Relaxed structures from a DFT study of interstitial H near the interface of Al2O3 on Ge(001)

They can include metastable forms and reference structures, such as a clean host or a free molecule. Learned potentials proposed many of the starting structures, and made any amorphous part.

A periodic cell (Al52Ge96H5O90, charge -1), relaxed in HSE06:
243
Lattice="11.3521 0 0 0 11.3521 0 0.9681 0.4424 29.8057" pbc="T T T"
O 8.539 8.754 0.081
Ge 5.015 10.577 0.441
Ge 2.063 1.966 0.528
Ge 4.391 4.243 0.49
Ge 7.473 1.436 0.681
Ge 10.605 4.896 0.741
Ge 1.083 6.563 0.813
Ge 7.474 7.466 0.824
Ge 9.886 9.722 0.864
Ge 3.354 0.333 1.9
Ge 5.977 2.951 1.919
Ge 0.312 3.054 1.926
Ge 3.082 5.759 1.962
Ge 5.848 8.815 1.984
Ge 8.85 5.873 2.097
Ge 0.246 8.493 2.074
Ge 8.786 0.086 2.179
Ge 1.762 10.144 3.22
Ge 4.48 7.277 3.333
Ge 10.294 1.576 3.386
Ge 7.342 4.43 3.366
Ge 4.639 1.615 3.503
Ge 1.765 4.328 3.471
Ge 7.348 10.025 3.54
Ge 10.188 7.249 3.618
Ge 0.373 0.158 4.778
Ge 8.809 3 4.775
Ge 5.944 5.878 4.78
Ge 3.097 8.711 4.758
Ge 5.991 0.153 4.907
Ge 3.169 2.967 4.909
Ge 0.313 5.767 4.868
Ge 8.78 8.67 4.974
Ge 1.703 7.272 6.214
Ge 4.528 10.081 6.248
Ge 10.265 10.129 6.248
Ge 1.74 1.543 6.293
Ge 7.425 1.592 6.262
Ge 10.218 4.38 6.261
Ge 4.566 4.455 6.252
Ge 7.352 7.223 6.308
Ge 3.119 5.862 7.642
Ge 3.153 0.133 7.705
Ge 8.848 0.182 7.675
Ge 0.285 2.973 7.68
Ge 5.987 3.018 7.656
Ge 8.811 5.806 7.686
Ge 0.299 8.671 7.655
Ge 5.943 8.68 7.684
Ge 4.576 1.593 9.099
Ge 10.239 1.573 9.123
Ge 1.709 4.43 9.08
Ge 7.402 4.393 9.103
Ge 10.244 7.243 9.091
Ge 4.509 7.268 9.071
Ge 1.712 10.074 9.085
Ge 7.405 10.106 9.079
Ge 5.935 5.837 10.426
Ge 6.024 0.2 10.524
Ge 3.104 2.99 10.506
Ge 8.809 2.977 10.531
Ge 11.663 5.836 10.546
Ge 3.104 8.663 10.506
Ge 8.832 8.68 10.49
Ge 11.677 11.502 10.497
Ge 7.344 7.243 11.815
Ge 4.528 10.124 11.849
Ge 4.534 4.448 11.867
Ge 10.252 4.36 11.942
Ge 10.262 10.113 11.91
Ge 1.69 1.566 11.964
Ge 7.445 1.582 12.024
Ge 1.712 7.288 11.992
Ge 8.731 5.796 13.202
Ge 5.979 8.723 13.195
Ge 5.928 3.066 13.311
Ge 3.173 5.846 13.348
Ge 3.137 11.489 13.344
Ge 11.643 8.748 13.399
Ge 8.979 11.536 13.419
Ge 11.591 2.896 13.452
Ge 10.1 7.241 14.572
Ge 7.399 10.106 14.605
Ge 4.629 1.528 14.718
Ge 1.739 4.387 14.716
Ge 4.621 7.352 14.67
Ge 7.455 4.341 14.764
Ge 1.742 10.166 14.886
Ge 10.169 1.621 15.151
Ge 11.29 5.593 15.831
Ge 6.449 0.519 15.945
Ge 6.284 6.096 15.966
Ge 8.598 8.56 16.022
Ge 3.071 2.821 16.1
Ge 3.123 8.604 16.117
Ge 7.961 2.475 16.354
H 10.386 4.52 16.479
Ge 0.622 0.395 16.553
O 7.474 7.262 16.691
H 2.35 7.481 16.776
O 11.783 6.806 16.963
O 1.76 1.909 17.09
O 3.911 9.604 17.303
O 6.39 3.148 17.364
O 9.146 9.459 17.384
H 5.985 11.55 17.351
O 3.575 3.553 17.64
O 5.78 5.86 17.69
O 8.709 2.32 18.053
O 11.76 10.93 18.06
O 6.58 9.181 18.245
Al 5.249 4.231 18.368
Al 6.615 7.362 18.527
Al 1.819 3.134 18.579
Al 0.772 6.672 18.621
Al 4.881 9.292 18.663
O 1.618 5.045 18.839
Al 7.052 2.405 18.954
O 11.403 3.003 19.033
Al 8.375 9.347 18.99
O 5.812 1.241 19.198
O 1.275 8.216 19.187
Al 11.73 9.691 19.344
O 8.127 7.552 19.431
O 10.648 6.098 19.496
O 5.023 7.73 19.494
Al 9.853 2.192 19.555
O 6.592 3.933 19.727
O 4.358 4.786 19.802
O 10.086 9.112 19.838
O 4.516 10.405 19.981
Al 11.2 4.505 20.114
O 7.748 10.635 20.081
O 2.502 2.994 20.221
Al 6.079 11.302 20.245
O 8.1 1.863 20.342
Al 2.697 4.917 20.314
Al 9.751 7.403 20.374
O 10.268 0.672 20.574
O 9.768 3.67 20.74
O 1.383 10.654 20.678
Al 5.607 4.436 21.112
O 2.954 6.553 21.086
Al 3.122 10.468 21.086
Al 4.502 7.493 21.185
O 1.082 4.924 21.333
Al 8.578 11.644 21.361
Al 11.645 0.4 21.634
Al 8.368 3.09 21.608
O 5.658 6.15 21.642
O 11.178 7.369 21.765
Al 2.725 2.383 21.867
Al 1.402 6.589 21.938
O 8.769 6.98 21.873
O 3.457 0.645 22.023
O 3.523 8.972 21.996
O 6.283 11.523 22.021
O 4.556 3.317 22.054
O 6.256 8.525 22.12
O 0.979 1.861 22.32
O 7.24 4.207 22.337
Al 7.057 6.988 22.29
O 8.79 1.654 22.58
O 8.518 10.327 22.696
Al 4.91 0.587 23.067
Al 10.049 7.099 23.08
Al 6.775 9.872 23.114
O 11.291 10.865 23.153
O 2.579 3.221 23.502
O 1.735 6.674 23.601
Al 3.873 9.047 23.748
Al 4.298 3.451 23.8
O 5.117 10.369 23.876
Al 0.902 2.67 24.04
O 7.355 6.43 23.964
Al 9.778 10.241 23.976
Al 7.104 4.575 24.094
O 10.009 8.45 24.201
O 4.838 1.825 24.308
Al 8.87 1.823 24.285
O 10.387 5.78 24.253
O 10.301 2.879 24.422
O 4.441 7.596 24.42
O 5.297 4.758 24.531
O 7.378 2.752 24.565
O 2.602 10.004 24.634
Al 1.063 10.896 24.554
Al 12.135 5.91 24.733
O 7.14 9.109 24.847
O 9.045 11.558 24.997
O 1.322 1.218 25.052
O 0.874 4.221 25.181
Al 9.941 4.381 25.386
Al 4.907 6.327 25.446
Al 7.636 7.456 25.378
O 11.233 10.059 25.586
O 8.162 4.697 25.663
Al 10.72 8.245 25.944
Al 5.184 1.463 26.048
O 12.026 6.976 26.146
O 6.587 11.723 26.172
Al 7.314 3.224 26.314
Al 6.421 9.969 26.269
O 9.041 7.628 26.416
Al 3.255 10.138 26.355
O 3.726 0.577 26.453
O 6.342 6.87 26.484
Al 2.123 1.431 26.748
O 2.761 3.089 26.678
O 3.772 5.869 26.73
Al 8.404 11.665 26.723
O 5.678 2.959 26.82
O 8.523 2.132 26.897
Al 0.911 3.825 26.954
O 10.452 4.04 27.045
O 2.766 8.505 26.968
O 4.883 9.606 26.965
O 1.702 10.967 27.223
Al 2.15 6.833 27.27
O 7.915 9.96 27.325
Al 11.27 10.566 27.429
O 11.936 2.154 27.483
Al 3.444 4.35 27.627
O 9.986 11.732 27.579
O 10.706 8.904 27.651
Al 10.141 2.264 27.76
O 1.765 5.086 27.863
Al 8.978 8.663 27.938
Al 6.394 6.826 28.288
Al 3.885 8.618 28.433
O 6.248 5.201 28.901
O 8 7.47 28.908
H 5.543 10.526 28.895
O 2.598 1.36 29.012
O 2.551 7.322 28.974
Al 2.14 11.039 28.988
O 5.248 7.793 29.072
H 10.993 5.057 29.173
O 11.778 10.782 29.294
O 9.594 2.594 29.417
O 3.953 3.778 29.376
O 3.298 9.92 29.455
O 7.302 0.759 29.697

A periodic cell (Al52Ge96H5O90, charge -1), relaxed in HSE06:
243
Lattice="11.3521 0 0 0 11.3521 0 0.9681 0.4424 29.8057" pbc="T T T"
O 8.518 8.725 0.072
Ge 4.996 10.55 0.434
Ge 2.043 1.942 0.521
Ge 4.375 4.219 0.482
Ge 7.452 1.408 0.677
Ge 10.581 4.866 0.737
Ge 1.059 6.533 0.807
Ge 7.452 7.436 0.82
Ge 9.864 9.692 0.862
Ge 3.331 0.302 1.894
Ge 5.954 2.921 1.91
Ge 0.286 3.022 1.922
Ge 3.059 5.73 1.952
Ge 5.822 8.784 1.98
Ge 8.829 5.842 2.098
Ge 0.221 8.459 2.069
Ge 8.759 0.054 2.172
Ge 1.733 10.106 3.214
Ge 4.45 7.242 3.33
Ge 10.265 1.54 3.381
Ge 7.317 4.395 3.362
Ge 4.616 1.587 3.496
Ge 1.744 4.3 3.462
Ge 7.322 9.996 3.535
Ge 10.169 7.219 3.618
Ge 0.338 0.113 4.768
Ge 8.777 2.959 4.773
Ge 5.911 5.837 4.774
Ge 3.06 8.669 4.757
Ge 5.963 0.121 4.903
Ge 3.144 2.938 4.901
Ge 0.295 5.735 4.866
Ge 8.752 8.639 4.966
Ge 10.194 4.343 6.243
Ge 1.677 7.231 6.238
Ge 4.494 10.042 6.231
Ge 1.71 1.501 6.262
Ge 7.394 1.554 6.273
Ge 4.539 4.417 6.26
Ge 7.321 7.189 6.287
Ge 10.23 10.092 6.254
Ge 0.26 2.925 7.646
Ge 8.811 0.14 7.692
Ge 5.95 2.975 7.674
Ge 3.105 5.82 7.67
Ge 8.777 5.768 7.654
Ge 0.249 8.627 7.671
Ge 5.909 8.639 7.66
Ge 3.114 11.446 7.676
Ge 4.523 1.528 9.095
Ge 10.217 1.554 9.112
Ge 1.682 4.349 9.064
Ge 7.382 4.374 9.089
Ge 4.512 7.241 9.09
Ge 10.177 7.186 9.099
Ge 1.675 10.051 9.067
Ge 7.346 10.053 9.078
Ge 3.063 2.912 10.519
Ge 8.787 2.965 10.512
Ge 11.614 5.742 10.502
Ge 5.953 5.814 10.454
Ge 8.738 8.611 10.505
Ge 3.079 8.655 10.48
Ge 5.96 11.488 10.529
Ge 11.648 11.483 10.488
Ge 4.543 4.377 11.818
Ge 10.189 10.08 11.832
Ge 7.393 1.567 11.95
Ge 1.684 7.209 11.867
Ge 4.463 10.081 11.906
Ge 1.65 1.5 12.023
Ge 10.226 4.309 11.973
Ge 7.311 7.191 11.957
Ge 3.128 5.768 13.219
Ge 11.58 8.64 13.21
Ge 5.933 3.027 13.296
Ge 8.782 5.746 13.331
Ge 5.814 8.63 13.315
Ge 8.868 11.496 13.313
Ge 3.097 11.441 13.449
Ge 11.504 2.807 13.505
Ge 7.275 10.14 14.539
Ge 1.746 4.339 14.616
Ge 10.132 7.32 14.648
Ge 4.565 1.614 14.753
Ge 7.451 4.289 14.814
Ge 4.463 7.125 14.776
Ge 1.563 9.945 14.764
Ge 10.065 1.404 15.11
Ge 11.712 5.917 15.811
Ge 6.381 0.546 15.927
Ge 8.518 8.67 15.957
Ge 3.376 3.277 16.113
Ge 6.242 6.016 16.058
Ge 2.764 8.298 16.121
H 1.541 1.125 16.402
Ge 8.009 2.393 16.38
Ge 11.802 11.411 16.358
O 7.397 7.395 16.555
O 4.409 4.504 16.816
O 1.439 7.075 16.83
H 11.007 5.218 16.993
O 9.09 9.546 17.331
H 5.896 11.449 17.29
O 6.533 3.102 17.432
O 3.552 9.095 17.429
O 2.522 2.555 17.455
O 6.17 5.907 17.863
O 11.703 10.779 17.984
O 8.773 2.217 18.08
O 6.466 9.252 18.236
Al 5.471 4.339 18.318
Al 6.678 7.475 18.542
Al 1.003 6.712 18.59
Al 4.751 9.183 18.648
Al 1.695 3.245 18.75
O 1.782 5.1 18.793
Al 7.08 2.342 18.985
Al 8.459 9.423 18.971
O 11.332 3.112 19.068
O 5.825 1.199 19.212
O 10.742 6.191 19.34
O 1.323 8.226 19.301
O 8.204 7.655 19.382
Al 11.771 9.711 19.357
O 5.073 7.701 19.549
Al 9.835 2.197 19.585
O 4.411 4.678 19.717
O 6.696 3.888 19.796
O 10.13 9.167 19.825
O 4.442 10.375 19.916
Al 11.087 4.609 20.147
O 7.771 10.626 20.078
Al 6.061 11.2 20.181
O 2.467 3.071 20.32
Al 2.781 4.935 20.325
Al 9.81 7.459 20.329
O 8.116 1.831 20.366
O 10.281 0.699 20.598
O 1.379 10.685 20.679
O 9.701 3.732 20.76
Al 5.618 4.393 21.099
O 3.029 6.533 21.124
Al 3.112 10.469 21.083
Al 4.578 7.507 21.244
O 1.047 5.017 21.257
Al 8.563 11.643 21.375
Al 8.309 3.094 21.604
O 5.677 6.099 21.633
Al 11.645 0.409 21.659
O 11.167 7.392 21.723
O 8.785 6.955 21.81
Al 2.732 2.385 21.915
Al 1.419 6.645 21.894
O 3.453 0.642 22.024
O 3.52 8.981 22.005
O 6.251 11.438 21.979
O 4.543 3.318 22.065
O 6.237 8.46 22.121
Al 7.083 6.925 22.273
O 0.981 1.863 22.354
O 7.217 4.196 22.38
O 8.751 1.657 22.593
O 8.504 10.31 22.695
Al 4.913 0.557 23.053
Al 10.045 7.088 23.051
Al 6.757 9.835 23.1
O 11.282 10.859 23.162
O 2.584 3.221 23.542
O 1.688 6.709 23.571
Al 4.31 3.44 23.816
Al 3.849 9.04 23.76
O 5.111 10.345 23.881
O 7.387 6.414 23.954
Al 9.765 10.227 23.978
Al 0.897 2.663 24.068
Al 7.101 4.565 24.123
O 10.375 5.765 24.227
O 10.001 8.433 24.184
O 4.848 1.801 24.295
Al 8.858 1.817 24.296
O 10.294 2.865 24.436
O 4.418 7.574 24.403
O 5.296 4.753 24.549
O 7.37 2.743 24.591
O 2.587 9.999 24.642
Al 1.048 10.891 24.57
Al 12.122 5.909 24.708
O 7.131 9.087 24.835
O 9.035 11.547 24.998
O 1.309 1.208 25.073
O 0.859 4.226 25.182
Al 9.935 4.375 25.388
Al 4.889 6.321 25.45
Al 7.635 7.441 25.372
O 11.214 10.042 25.586
O 8.156 4.69 25.684
Al 10.709 8.23 25.936
Al 5.181 1.442 26.043
O 12.016 6.963 26.131
O 6.581 11.702 26.171
Al 7.306 3.212 26.337
Al 6.414 9.949 26.261
O 9.037 7.611 26.41
Al 3.245 10.131 26.362
O 3.717 0.568 26.455
O 6.332 6.859 26.473
O 2.742 3.083 26.682
O 3.755 5.86 26.731
Al 8.394 11.646 26.726
Al 2.116 1.422 26.774
O 5.665 2.938 26.822
O 8.511 2.113 26.912
Al 0.896 3.819 26.958
O 10.44 4.03 27.047
O 2.754 8.492 26.964
O 4.873 9.588 26.955
O 1.689 10.95 27.225
Al 2.131 6.823 27.267
O 7.908 9.935 27.317
Al 11.258 10.545 27.433
O 11.923 2.148 27.496
Al 3.426 4.343 27.631
O 10.698 8.881 27.649
O 9.978 11.714 27.58
Al 10.13 2.249 27.767
O 1.748 5.08 27.866
Al 8.97 8.64 27.939
Al 6.38 6.805 28.279
Al 3.869 8.596 28.431
O 6.223 5.176 28.886
O 7.985 7.443 28.899
H 5.532 10.498 28.886
O 2.587 1.337 28.995
O 2.528 7.312 28.97
Al 2.124 11.015 28.992
O 5.232 7.77 29.062
H 10.967 5.029 29.17
O 11.764 10.758 29.297
O 9.579 2.575 29.423
O 3.932 3.758 29.372
O 3.289 9.902 29.451
O 7.285 0.731 29.687

A periodic cell (Al52Ge96H5O90, net moment 1 μB), relaxed in HSE06:
243
Lattice="11.3521 0 0 0 11.3521 0 0.9681 0.4424 29.8057" pbc="T T T"
O 8.516 8.723 0.078
Ge 4.999 10.548 0.43
Ge 2.045 1.942 0.517
Ge 4.377 4.217 0.477
Ge 7.451 1.408 0.671
Ge 10.584 4.865 0.731
Ge 1.061 6.532 0.805
Ge 7.453 7.432 0.825
Ge 9.864 9.691 0.862
Ge 3.336 0.304 1.888
Ge 5.958 2.923 1.904
Ge 0.292 3.025 1.916
Ge 3.065 5.732 1.944
Ge 5.827 8.786 1.978
Ge 8.837 5.842 2.095
Ge 0.227 8.461 2.063
Ge 8.762 0.057 2.166
Ge 1.741 10.108 3.203
Ge 4.455 7.244 3.321
Ge 10.271 1.542 3.369
Ge 7.325 4.394 3.353
Ge 4.623 1.588 3.489
Ge 1.752 4.302 3.453
Ge 7.329 9.999 3.528
Ge 10.178 7.221 3.611
Ge 3.069 8.673 4.745
Ge 0.347 0.118 4.753
Ge 8.789 2.962 4.762
Ge 5.922 5.841 4.76
Ge 5.973 0.125 4.895
Ge 3.155 2.943 4.891
Ge 0.307 5.739 4.857
Ge 8.764 8.645 4.955
Ge 1.721 1.506 6.245
Ge 10.207 4.347 6.23
Ge 4.553 4.422 6.245
Ge 1.69 7.235 6.225
Ge 4.505 10.044 6.217
Ge 10.243 10.098 6.24
Ge 7.408 1.558 6.259
Ge 7.335 7.192 6.269
Ge 0.279 2.933 7.631
Ge 8.792 5.774 7.638
Ge 5.925 8.641 7.642
Ge 8.827 0.147 7.678
Ge 5.968 2.983 7.656
Ge 3.123 5.83 7.655
Ge 0.264 8.634 7.655
Ge 3.126 11.452 7.657
Ge 1.705 4.358 9.046
Ge 1.694 10.055 9.048
Ge 4.539 1.536 9.067
Ge 10.235 1.563 9.092
Ge 7.397 4.383 9.071
Ge 4.536 7.245 9.075
Ge 10.194 7.192 9.077
Ge 7.359 10.056 9.056
Ge 5.976 5.819 10.449
Ge 3.099 2.929 10.499
Ge 8.807 2.976 10.491
Ge 11.637 5.755 10.479
Ge 8.754 8.617 10.483
Ge 3.107 8.664 10.461
Ge 5.964 11.489 10.499
Ge 11.672 11.496 10.466
Ge 4.573 4.383 11.822
Ge 1.724 7.21 11.839
Ge 10.218 10.082 11.797
Ge 7.398 1.572 11.903
Ge 10.249 4.324 11.943
Ge 7.331 7.203 11.945
Ge 4.481 10.09 11.895
Ge 1.691 1.506 11.987
Ge 3.151 5.774 13.221
Ge 11.621 8.651 13.17
Ge 5.96 3.008 13.296
Ge 8.828 5.773 13.32
Ge 5.832 8.641 13.311
Ge 8.86 11.495 13.257
Ge 3.125 11.465 13.448
Ge 11.55 2.832 13.46
Ge 7.314 10.137 14.526
Ge 1.772 4.342 14.618
Ge 10.2 7.345 14.62
Ge 1.581 9.961 14.733
Ge 4.59 1.617 14.782
Ge 7.479 4.307 14.773
Ge 4.482 7.142 14.77
Ge 10.125 1.382 14.989
Ge 11.731 5.917 15.807
Ge 6.389 0.493 15.941
Ge 8.588 8.678 15.922
Ge 6.318 6.07 16.047
Ge 3.381 3.28 16.134
Ge 2.751 8.296 16.143
Ge 7.918 2.414 16.438
O 7.565 7.307 16.389
Ge 11.818 11.398 16.395
H 1.485 1.174 16.505
O 4.384 4.516 16.846
O 1.442 7.075 16.842
H 10.998 5.229 16.979
O 9.074 9.535 17.338
H 5.921 11.408 17.314
O 6.515 3.122 17.43
O 2.493 2.551 17.452
O 3.504 9.102 17.459
O 6.176 5.965 17.85
O 11.677 10.731 17.987
O 8.75 2.214 18.084
O 6.421 9.143 18.193
Al 5.45 4.392 18.325
Al 0.983 6.704 18.607
Al 6.592 7.445 18.734
Al 4.718 9.17 18.664
Al 1.683 3.248 18.759
O 1.767 5.099 18.806
Al 7.054 2.367 19.016
Al 8.444 9.396 18.972
O 11.317 3.106 19.073
O 5.801 1.222 19.209
O 1.31 8.212 19.322
O 10.721 6.182 19.35
O 8.171 7.642 19.433
Al 11.754 9.691 19.387
Al 9.82 2.195 19.601
O 5.011 7.709 19.623
O 4.396 4.711 19.727
O 6.667 3.931 19.762
O 10.107 9.15 19.834
O 4.433 10.384 19.916
O 7.731 10.621 20.05
Al 11.076 4.603 20.159
Al 6.032 11.231 20.193
O 2.464 3.073 20.322
Al 2.767 4.937 20.346
O 8.09 1.847 20.387
Al 9.799 7.445 20.36
O 10.253 0.687 20.594
O 1.362 10.682 20.683
O 9.698 3.717 20.779
Al 5.612 4.395 21.108
Al 3.098 10.471 21.091
O 3.016 6.521 21.172
O 1.033 5.013 21.268
Al 4.548 7.506 21.326
Al 8.527 11.626 21.38
O 5.679 6.098 21.644
Al 11.62 0.407 21.665
Al 8.334 3.074 21.659
O 11.152 7.387 21.734
O 8.777 6.942 21.834
Al 2.718 2.38 21.918
Al 1.401 6.637 21.919
O 3.45 0.644 22.022
O 3.503 8.99 22.021
O 6.254 11.457 21.98
O 4.538 3.317 22.064
O 6.223 8.455 22.137
O 0.966 1.86 22.349
Al 7.077 6.925 22.298
O 7.213 4.184 22.377
O 8.761 1.625 22.612
O 8.488 10.291 22.691
Al 4.91 0.564 23.058
Al 10.038 7.08 23.073
Al 6.748 9.825 23.121
O 11.268 10.853 23.165
O 2.573 3.218 23.536
O 1.662 6.718 23.593
Al 4.298 3.439 23.819
Al 3.836 9.05 23.778
O 5.106 10.349 23.876
O 7.378 6.407 23.97
Al 9.753 10.218 23.982
Al 0.887 2.662 24.073
Al 7.09 4.557 24.128
O 10.364 5.756 24.241
O 9.989 8.427 24.195
O 4.839 1.802 24.3
Al 8.853 1.804 24.321
O 10.283 2.863 24.438
O 4.414 7.565 24.374
O 5.287 4.751 24.546
O 7.362 2.738 24.588
Al 1.035 10.888 24.576
Al 12.109 5.903 24.729
O 2.579 10.002 24.651
O 7.121 9.082 24.845
O 9.022 11.528 25.005
O 1.301 1.206 25.072
O 0.856 4.218 25.186
Al 9.921 4.369 25.398
Al 4.881 6.323 25.445
Al 7.63 7.436 25.386
O 11.207 10.037 25.592
O 8.144 4.684 25.69
Al 10.703 8.228 25.95
Al 5.173 1.44 26.049
O 12.003 6.956 26.148
O 6.573 11.699 26.179
Al 7.298 3.207 26.34
Al 6.408 9.946 26.275
O 9.031 7.608 26.421
Al 3.233 10.131 26.374
O 3.711 0.565 26.458
O 6.319 6.862 26.475
O 2.741 3.079 26.679
O 3.747 5.858 26.723
Al 8.388 11.638 26.736
Al 2.111 1.42 26.775
O 5.658 2.936 26.825
O 8.515 2.108 26.891
Al 0.894 3.815 26.963
O 2.748 8.487 26.962
O 4.864 9.583 26.956
O 10.437 4.027 27.052
O 1.683 10.949 27.228
Al 2.127 6.818 27.271
O 7.901 9.931 27.328
Al 11.253 10.544 27.439
O 11.92 2.144 27.495
Al 3.427 4.339 27.627
O 9.971 11.711 27.587
O 10.694 8.881 27.658
Al 10.128 2.245 27.765
O 1.75 5.073 27.87
Al 8.966 8.638 27.95
Al 6.376 6.804 28.282
Al 3.865 8.592 28.432
O 6.221 5.173 28.879
O 7.981 7.439 28.907
H 5.53 10.49 28.887
O 2.584 1.337 28.995
O 2.53 7.309 28.97
Al 2.121 11.016 28.994
O 5.229 7.769 29.068
H 10.963 5.026 29.167
O 11.761 10.76 29.299
O 9.57 2.58 29.415
O 3.935 3.755 29.371
O 3.286 9.901 29.45
O 7.284 0.73 29.68
